compound; system; theory; remark; result
the reaction SiBrI3* → SiBrI2* + I* on Si/Ti-terminated C54-TiSi2(131) (axes a < b < c); -; harmonic transition-state theory on RPBE//rev-vdW-DF2; "it probably has a faster way to split; an earlier saddle may be higher; a reactant or product has no intact minimum; further bonds break past the saddle"; log10 of the reverse rate coefficient in s⁻¹ per surface site at 300 °C, for unit coverages of the reacting species 0.8
Si; nickel substitutional; r²SCAN with HSE06 band edges; this method missed its lab check; highest stable defect charge state 1 e